DFT results

We ran r²SCAN on Al1 Co1 La1 (No. 14) and found that its interband ε2 (0.5 eV) is 55, its interband ε2 (0.75 eV) is 36, its interband ε2 (1 eV) is 24, its interband ε2 (1.25 eV) is 21, its interband ε2 (1.5 eV) is 22 and its interband ε2 (2 eV) is 19.